Simulation summary

r2SCAN+rVV10 gives polar orthorhombic (Pca21) HfO2 with Sn on 6.25% of the cation sites ((111) film at +2% biaxial strain, one quasi-random Hf30Sn2O64 cell) (remark: not checked against measurements) a one third of the trace of the static dielectric tensor at fixed strain of 23.2, an ε_zz^S (static, z along the film normal) of 21.2, an average ion-clamped dielectric constant ε_∞ of 4.70, an ε_a at fixed strain (static, long axis) of 19.1, an ε_22^S (static) of 25.0 and a low-frequency dielectric constant along [001], the polar axis, at constant strain of 25.3. LAK + Landauer transport predicts that P substituting for Sc at the Σ3 (112)[1-10] symmetric tilt grain boundary in L12 Al3Sc (number of solute atoms per unit GB area = 1.22 nm⁻²) (remark: the same calculation in r2SCAN missed its lab check on pure metals' clean boundaries; may not be converged) has a solute-induced increase in specific grain boundary resistance of 0.030 fΩ m², an area-specific resistance of 1.81 fΩ m², an average reflection probability R of 50.3 % and a G/A (Landauer) of 0.2786 ×10¹⁵ S/m². HSE06 on r2SCAN geometries gives an O atom (bonded to 2 In and 1 Zn; 3.64 Å from the defect) at an O vacancy holding two H (charge 0; as two H on metals; the missing O was bonded to 3 In and 1 Ga; nearest metals Ga at 1.9 Å, In at 2.3 Å, In at 2.6 Å, In at 2.6 Å and Ga at 3.3 Å) in amorphous mixed oxide of indium, gallium and zinc in the atomic proportions 2:1:2 (remark: such values missed their lab check; a learned potential made the glass) a ¹⁷O QCC (C_Q) of 5.64 MHz. HSE06 on r2SCAN geometries gives an O atom (bonded to 2 In and 1 Ga; 3.08 Å from the defect) at interstitial H (charge -1; as H on metal; nearest metals Zn at 1.7 Å, Ga at 1.7 Å, Ga at 3.1 Å, In at 3.4 Å and In at 3.4 Å) in InGaZnO4 in the amorphous phase (remark: such values missed their lab check; a learned potential made the glass; usually not the lowest form at this charge; includes a lasting rearrangement of the glass) a ¹⁷O QCC (C_Q) of 6.06 MHz. r2SCAN+rVV10 predicts that a 3-atom W cluster on α-cristobalite SiO2(101) with 4.9 NH2 per nm² (unreacted with the surface) (remark: this method missed its lab check; may include a change of the surface itself; rests on an intact structure that is metastable against reacting with the surface; the surface is metastable, as it has a lower form) has an energy of the heaped or upright form less the flat-lying form of -0.34 eV. r2SCAN-D4/SMD//B3LYP-D4 gives the aqueous cleavage of the Si-N bond of SiF3-NH2 (a cluster model of silicon nitride) by HF2⁻ (3 further explicit waters, etchant at 1 mol/L, associative path) (remark: this method missed its lab check; no saddle was found, so a constrained structure stands in for it) a relative Gibbs energy of TS1 (Si-F formation, 25 °C, separated reactants taken as zero) of 26.1 kJ mol⁻¹. transition-state theory on r2SCAN+rVV10 gives the reaction [C6H13S]* + Ru(tmm)(CO)3 → [C6H13S]Ru(tmm)(CO)2* + CO (Ru(tmm)(CO)3 = tricarbonyl(trimethylenemethane)ruthenium) at a full inhibitor layer of hexanethiol (bound by HexSH → C6H13S* + ½ H2; 6.1 per nm²) on clean (111) surface of copper (in-plane cell area 1.48 nm², pressure of the gas 10 Pa) (remark: not checked against measurements; a structure isn't fully relaxed; from a constrained structure, not a true saddle; its electronic state is in doubt; the final products' energy is unknown; with estimated vibrations) a log10 of net reaction events per site per second at 150 °C, disregarding competing reactions of -107.9, a log10 of net reaction events per site per second at 250 °C, disregarding competing reactions of -87.4 and a log10 of net reaction events per site per second at 350 °C, disregarding competing reactions of -73.4. ωB97M-V//ωB97X-D3(BJ) gives dissociative electron capture by gaseous ScCl3(C2H4) to give ScCl2(C2H4) + Cl⁻ (remark: not checked against measurements) a thermodynamic energy threshold E_thr at 0 K of 0.93 eV. r2SCAN on r2SCAN+rVV10 geometries gives a C atom (in C2H5Zn; bonded to 2 H, C and Zn) of reacted ZnEt2 (split into C2H5Zn (on Ge) and C2H5 (on Si)) on Si0.5Ge0.5(100)-(2×1), with one H on each dimer atom (coverage 0.82 per nm²) (remark: one random arrangement of the alloy; other products may be lower) a ground-state QTAIM charge of C of -0.26 e. DD-r2SCAN predicts that Pd_Si in β-Si3N4 (net spin moment: 2 μB for charge -2, 1 μB for charge -3) has a trap level E_t − E_v (2−/3−) of 4.78 eV and a trap depth E_c − E_t (2−/3−) of 2.17 eV. r2SCAN + spin-orbit coupling + Boltzmann transport with a constant mean free path gives Nb5Ge3 (space group I4/mcm) (r2SCAN structure) (remark: the same calculation in r2SCAN missed its lab check) an ordinary low-field Hall coefficient R_H for B ∥ a at 295 K (negative for electrons) of -5.37 ×10⁻¹⁰ m³/C, a weak-field ordinary Hall constant at 295 K for a c-axis field (positive if hole-like) of 0.058 ×10⁻¹⁰ m³/C and a low-field ordinary Hall constant at 295 K, averaged over field directions (positive if hole-like) of -3.56 ×10⁻¹⁰ m³/C. r2SCAN ΔSCF on r2SCAN+rVV10 geometries gives a surface Sr atom (bonded to 8 O; 0.2 Å below the surface's top heavy atom; one of 8 alike) of bare tetragonal SrTiO3(001), SrO-ended (remark: its lab check passed, but had no case like this; the real surface's full reconstruction is left out; its calibration, in a metal, may not carry over) an E_B(Sr 3d5/2) (E_vac = 0, calibrated to one experimental line) of 136.43 eV. rev-vdW-DF2 predicts that the reaction Ni(EtCp)* → Ni(cyclo[C(CHCH3)CHCHCHCH])* + H* on Ni(111) has a r(C···H) of the scissile bond in the transition structure of 1.53 Å, an imaginary frequency of the transition state (magnitude, rigid slab) of 880 1/cm, a net adsorbate charge at the transition state from Bader analysis of 0.00 e and a ZPE correction to E_a,fwd of -0.17 eV. r2SCAN ΔSCF on r2SCAN+rVV10 geometries gives a surface Al atom (bonded to 3 O, and to O of the adsorbate; 0.3 Å above the adsorbate-free surface's top heavy atom) beside intact adsorbed H2O on bare (0001) surface of α-Al2O3 (coverage 0.73 × 10¹⁴ cm⁻²) a XPS chemical shift of Al 2p3/2 from the substrate component of 0.10 eV, an initial-state part of BE(Al 2p3/2) − BE(substrate Al 2p3/2) of -0.42 eV and a relaxation contribution to the Al 2p3/2 chemical shift with respect to the substrate peak of 0.52 eV. RPBE on r2SCAN+rVV10 geometries gives Re single atom + V_Se(top) + V_Se(bottom), same column, in free-standing 1H-WSe2 monolayer (remark: the same calculation in r2SCAN+rVV10 missed its lab check; a second code binds it more weakly) an E_ads at the most favorable site, referenced to the isolated atom, positive for binding of 3.50 eV and an energy at the top of the pass-through barrier, relative to the atom far from the sheet of -2.08 eV. r2SCAN gives Cr_Ga in monoclinic Ga2O3 (gallium site having 4 oxygen neighbours, mean distance 1.84 Å, excess of spin-up over spin-down worth 1 μB at charge +2 and 2 μB at charge +1, charge +1 relaxed to a metastable form) (remark: this method missed its lab check) a trap level E_t − E_v (2+/+) of 0.66 eV and a trap depth E_c − E_t (2+/+) of 2.36 eV.